Ge(100)-(2×1), with one I on each dimer atom, etch step (*Ge)2(*GeI)GeI + HF(g) → (*Ge)2(*GeI)GeF + HI(g) (HF replacing I), 1.28 nm² cell
functional: RPBE//r2SCAN+rVV10
remark: not checked against measurements
initial-state adsorption energy E_ads (negative values indicate binding): 0.00 eV
energy of reaction between the separated reactants and the separated products: 0.00 eV
ΔE_rxn (separated reactants → adsorbed products, before desorption): 0.02 eV
desorption energy (E_des) of the gas-phase product: -0.02 eV